Q: What does PBEsol give for a substitutional Bi impurity at the Te site in SbGaS2Te (space group Cc, no. 9) (1 out of 6)?
A: The length of lattice vector a is 10.61 Å, the unit cell dimension b is 8.906 Å, the unit cell dimension c is 7.117 Å, the average distance from the dopant site to its nearest neighbor is 2.750 Å and the relative variation of the volume per atom is 2.382 %.

Task: estimate the LDA result for Mo substituting for Ti (site 1 of 3) in Ti5Si (space group Cmmm) (1 in 30).
Answer: DOS within ~0.4 eV of EF 1.335 states/eV per atom

Task: estimate the LDA result for a (110) slab of KVCl6 (space group F-43m, no. 216) (d_slab = 17.0 Å).
Answer: ionisation energy 7.30 eV

Task: estimate the HSE06 result for a (110) slab of Pd5Ag3 (space group Fmmm, no. 69) (d_slab = 9.1 Å).
Answer: theoretical band gap 0.00 eV

Q: What does PBEsol give for a (100) slab of Mg2TaN3 (space group Cmc21, no. 36) (d_slab = 10.1 Å)?
A: The theoretical smallest direct gap is 2.936 eV.

Task: estimate the HSE06 result for a (100) slab of AgCu2Al4 (space group I4mm, no. 107) (d_slab = 6.9 Å) (remark: doubtful: the cell's symmetry or starting geometry may have kept it from a lower structure).
Answer: WF 3.93 eV

Q: What does LAK give for Au4In4TeSe7 (space group Pm, no. 6) (remark: doubtful: it includes the strain energy of another functional's geometry)?
A: The formation energy from the elements is -0.53 eV/atom.

Task: estimate the HSE06 result for a (010) slab of AgIn2Te3I (space group Cm, no. 8) (d_slab = 6.7 Å) (remark: doubtful: it includes the strain energy of another functional's geometry).
Answer: γ_surf 0.34 J m-2